First-principles data

crystal & case & functional & remark & Zr 3d5/2 CLS relative to the substrate component [eV] \\
\hline
clean monoclinic ZrO$_{2}$(-111) surface & surface Zr atom (bonded to 5 O, and to F of the adsorbate; 0.7 Å below the adsorbate-free surface's top heavy atom) beside the adsorbed product of the step WF5* → WF4* + F* (earlier: WF6 dissociates at its bond to F), 0.75 nm⁻² coverage & HSE06 ΔSCF on r²SCAN+rVV10 geometries & its lab check passed, but had no case like this; the product may have lower forms; less sure for a transition metal in a compound & 0.01 \\